DFT results

We ran r²SCAN+rVV10 on a Ru atom (bonded to 4 O) of intact adsorbed RuO4 on fluorinated (-111) face of monoclinic-phase HfO2 carrying 18.3 fluorine atoms per square nanometer (coverage 0.76 per nm²) (remark: the surface is metastable, as it has a lower form; a bond of the surface opens) and found that its minimum Ru–O bond length is 1.67 Å, its longest Ru–O bond length is 1.72 Å and its vertical distance above the highest heavy atom of the adsorbate-free surface is 1.5 Å.

When a Ru atom (in O3Ru; bonded to 3 O, and to N of the surface) of the adsorbed product of the step RuO4 → RuO3* + O* on clean TiN(100) (coverage 0.86 per nm²) is calculated with r²SCAN+rVV10 (remark: may be in another magnetic state; the product may have lower forms), the minimum Ru–O bond length is 1.96 Å, the longest Ru–O bond length is 1.99 Å, the adsorbate–surface Ru–N bond length is 2.07 Å and the vertical distance above the highest heavy atom of the adsorbate-free surface is 1.9 Å.

We ran r²SCAN+rVV10 on a Ru atom (in O3Ru; bonded to 3 O, and to Rh of the surface) of reacted RuO4 (split into O3Ru (on Rh) and O (on Rh)) on bare (111)-oriented rhodium surface (coverage 1.01 per nm²) (remark: other products may be lower) and found that its minimum Ru–O bond length is 1.67 Å, its longest Ru–O bond length is 1.81 Å, its adsorbate–surface Ru–Rh bond length is 2.62 Å and its vertical distance above the highest heavy atom of the adsorbate-free surface is 2.3 Å.